Simulation summary

Compound, Space group, Case, Method, Calculated E_g^dir [eV]
monoclinic Ag2CdGeSe2Te2, C2, [010] axis strained uniaxially by +0.5%, DFT-HSE06, 0.735
monoclinic CaScCuTe3, P2_1/m, using the SrScCuTe3 cell parameters, DFT-PBEsol, 0.207